Computed values

Mo1 O4 Zn2 in C2/c by MACE-MPA-0 (machine-learned potential) => B0 58 GPa
Cd2 Hg1 Te3 in P3m1 by Stillinger-Weber (force field) => B0 42 GPa